Co on Ge's site in diamond-cubic Ge (Fd-3m) (at the measured lattice, charge -2, spin 3/2, about Td symmetry, nucleus: Ge with 4 Ge at 2.44 to 2.46 Å, 3.97 Å from the atom with the most spin, mean of 12 alike) was studied in HSE06 hybrid DFT (remark: the isotropic part lacks core polarization), where its germanium-73 hyperfine tensor eigenvalue closest to zero equals -3.81 MHz, its ⁷³Ge principal hyperfine coupling constant of intermediate magnitude equals -3.88 MHz and its germanium-73 hyperfine interaction along the principal axis of strongest coupling equals -4.48 MHz.

Within HSE06 hybrid DFT, the vacancy-vacancy pair (V_Ge–V_O) in alpha-quartz germanium(IV) oxide (charge +1, spin 1/2, about C1 symmetry, nucleus: Ge with 4 O at 1.70 to 1.92 Å, part of the defect, 4.25 Å from the atom with the most spin) (remark: the isotropic part lacks core polarization) is found to have a germanium-73 hyperfine tensor eigenvalue closest to zero of -0.04 MHz, a ⁷³Ge principal hyperfine coupling constant of intermediate magnitude of 0.07 MHz and a germanium-73 hyperfine interaction along the principal axis of strongest coupling of 0.07 MHz.